Calculated properties

| Crystal | Space group | Case | Theory | Remark | Result |
|---|---|---|---|---|---|
| Mo(CO)₆* → Mo(CO)₅* + CO* on the Mo/N-terminated β-Mo₂N(001) surface | - | - | optB88-vdW//rev-vdW-DF2 | this method puts whole depositions too far uphill | reaction energy with each species adsorbed separately -1.38 eV |
| gallium zinc oxide (amorphous, 1 Ga per 2 Zn) | - | O atom (bonded to 4 Zn at 1.91 to 2.17 Å), undefected host, quenched structure no. 3 | r2SCAN with semicore states | such values missed their lab check; a learned potential made the glass | NQCC C_Q for ¹⁷O 1.40 MHz |
| cubic boron nitride | - | substitutional Ti impurity at the B site, charge 0, spin 1/2, about D2d symmetry, nucleus: N with 3 B at 1.52 to 1.53 Å and 1 Ti at 1.85 Å, 1.85 Å from the atom with the most spin, mean of 4 alike | DD-PBE0 on HSE06 geometries | - | isotropic ¹⁴N hfcc -3.45 MHz; ¹⁴N anisotropic hyperfine constant b (A∥ = a + 2b) 0.53 MHz; ¹⁴N quadrupole coupling constant e²qQ/h -2.77 MHz; spin density integrated over the atom's Voronoi cell 0.015 electrons |
| the transition state in the aqueous oxidation of the Si-H bond of Si-H at a corner of a ten-atom cage cut from silicon and capped with H, as on a (111) face (a cluster model of silicon) by peracetic acid with HF | - | 3 further explicit waters, etchant at 1 mol/L, its parts already together, one-step oxidation; at this point: Si-O forms, H-O forms, Si-H breaks, O-O breaks and 2 H transfers | ωB97M-V/SMD//B3LYP-D4 | - | Wiberg bond order (WBO) of the silicon–hydrogen bond to the leaving group 0.67; partial charge on the central Si from IAO population analysis 0.33 e; IAO charge on the leaving H -0.08 e; Wiberg bond order of the Si–O bond being formed 0.38 |
| gaseous Sc(SH)2 | - | name: bis(sulfanyl)scandium | binary-encounter-Bethe (BEB) theory on G0W0 levels//ωB97X-D3(BJ) | not checked against measurements | total electron-impact ionization cross section at 8 eV 0.106 Å²; total electron-impact ionization cross section at 10 eV 0.475 Å²; total electron-impact ionization cross section at 12 eV 1.94 Å²; total electron-impact ionization cross section at 15 eV 4.29 Å²; total electron-impact ionization cross section at 20 eV 7.51 Å²; total electron-impact ionization cross section at 30 eV 11.2 Å² |
| magnesia (MgO) | - | F–H defect pair (F<sub>O</sub>–H<sub>i</sub>), charge +1, spin 1/2, about C3v symmetry, nucleus: Mg with 6 O at 2.08 to 2.12 Å, 3.59 Å from the atom with the most spin, mean of 6 alike | r2SCAN on HSE06 geometries | this charge is never the stable one; the isotropic part lacks core polarization | ²⁵Mg isotropic hyperfine coupling constant -0.81 MHz; anisotropic ²⁵Mg hyperfine coupling constant b (A∥ = a + 2b) -0.20 MHz |
| second transition state in the aqueous cleavage of the Si-O bond of Si(OH)3-OTi(OH)3 (a cluster model of a silicate of Ti) by HF | - | 3 further explicit waters, etchant at 1 mol/L, associative path; at this point: Si-O breaks | B3LYP-D4/C-PCM | - | length of the Si–O bond to the leaving group 2.170 Å; magnitude of the unstable-mode frequency 162 cm^-1 |
| gallium(III) nitride (GaN) | - | Ca–Si defect pair (Ca<sub>Ga</sub>–Si<sub>Ga</sub>), charge +1, spin 1/2, about C1 symmetry, nucleus: Ga with 4 N at 1.93 to 1.96 Å, 1.96 Å from the atom with the most spin | HSE06 | - | ⁶⁹Ga quadrupolar coupling constant C<sub>Q</sub> 22.0 MHz; electric field gradient asymmetry parameter 0.25; spin density integrated over the atom's Voronoi cell -0.008 electrons; spin-up minus spin-down s occupation in the atom's PAW sphere -0.006 electrons; p-orbital spin population in the atom's PAW sphere -0.012 electrons; d-projected spin magnetization within the atom's PAW sphere 0.008 electrons |
| AlH(dmap) adsorbed on Ni(111) | - | dmap: 1-dimethylamino-2-propoxide | RPBE//rev-vdW-DF2 | the same calculation in rev-vdW-DF2 missed its lab check; some starts fell apart, so it may be short-lived | formation energy w.r.t. Al(s) + CH<sub>4</sub>(g) + H<sub>2</sub>O(g) + NH<sub>3</sub>(g) + H<sub>2</sub>(g) 5.29 eV |
| hafnium zirconate (HfZrO<sub>4</sub>) | Pc, No. 7 | Sc–Ta defect pair (Sc<sub>Hf</sub>–Ta<sub>Hf</sub>), polar orthorhombic phase, Hf and Zr in alternate (001) planes, charge -1, spin 1/2, about C1 symmetry, nucleus: O with 2 Zr at 2.13 to 2.20 Å, 1 Sc at 2.15 Å and 1 Ta at 2.20 Å, 2.2 Å from the atom with the most spin | r2SCAN on HSE06 geometries | - | ¹⁷O quadrupole coupling constant 0.97 MHz; spin density integrated over the atom's Voronoi cell 0.035 electrons |
| θ-aluminium oxide | C2/m, No. 12 | F–Mg defect pair (F<sub>O</sub>–Mg<sub>Al</sub>), charge +1, spin 1/2, on the O site with 3 Al at a mean 1.83 Å and the Al site with 6 O at a mean 1.93 Å, about C1 symmetry, nucleus: O with 3 Al at 1.77 to 1.87 Å, 2.63 Å from the atom with the most spin | r2SCAN on HSE06 geometries | HSE06, which gave the structure, may spread the hole too far | ¹⁷O quadrupole coupling constant 3.19 MHz; spin density integrated over the atom's Voronoi cell 0.075 electrons |
| dimerized Si<sub>0.5</sub>Ge<sub>0.5</sub>(100)-(2×1) with all dimer atoms singly capped by hydrogen | - | etch step (*Ge)(*Si)GeF2 + HF(g) + H2O(g) → (*Ge)GeF3 + *SiH + H2O(g) (HF breaking the Ge-Si back bond, with H2O as the proton's relay; once the site has reacted with 1 HF), the Ge atom with initial neighbours F 1.75 Å, F 1.77 Å, Si 2.39 Å, Ge 2.43 Å, cleaving its 2.39 Å bond, 1.22 nm² slab cell | r2SCAN+rVV10 | not checked against measurements; one random arrangement of the alloy | E(slab with both reactants co-adsorbed) − E(slab) − ΣE(isolated molecules) -1.07 eV; ΔE (separated reactants → separated products) -0.30 eV; reaction energy from separated reactants to adsorbed products -0.56 eV; desorption energy of the gas-phase product 0.26 eV |
| individual Mg adatom at the Ti(0001) B-step with triangular microfacets | - | - | PBEsol | the same calculation in r2SCAN+rVV10 missed its lab check on barriers | E<sub>d</sub> on the upper terrace (hop mechanism) 0.074 eV; hopping activation energy along the base of the step 0.052 eV; step-edge (Ehrlich–Schwoebel) barrier for interlayer hopping, descent saddle minus terrace saddle 0.806 eV; ΔE<sub>ES</sub> for the exchange mechanism, E<sub>TS</sub>(descent) − E<sub>TS</sub>(terrace) 0.567 eV |
| threefold-coordinated Ga atom with one dangling bond and three N neighbours, near the interface between SiO<sub>2</sub> and the polar faces of Al<sub>0.25</sub>Ga<sub>0.75</sub>N | - | 0.6 Å into the Al0.25Ga0.75N from interface 1, the metal face, (0001), of Al0.25Ga0.75N against SiO2, total charge 0, reaction: among the atoms of Ga-H + H2O, a step that breaks Ga-H, Ga-O and O-H and forms Al-O, Ga-O and H-H | r²SCAN | one path at one site in one model; a more direct path may be much lower; may include a change elsewhere in the stack; not checked against measurements | activation energy of the forward reaction 1.17 eV; activation energy for the reverse reaction, E<sub>a</sub>,r 0.24 eV |
| diamond (carbon) | - | Au at a substitutional site, charge +1, spin 1, about C3v symmetry, nucleus: C with 4 C at 1.51 to 1.56 Å and 1 Au at 2.52 Å, 2.52 Å from the atom with the most spin, mean of 3 alike | DD-PBE0 on HSE06 geometries | - | isotropic ¹³C hyperfine coupling constant -6.60 MHz; axial component b of the carbon-13 hyperfine tensor (A∥ = a + 2b) 0.53 MHz; spin density integrated over the atom's Voronoi cell -0.002 electrons |
| bcc elemental iron | - | Ge at a substitutional site | PBEsol | the same calculation in RPBE missed its lab check | principal value of the isotropic elastic dipole tensor, P (positive = expansive) 3.0 eV |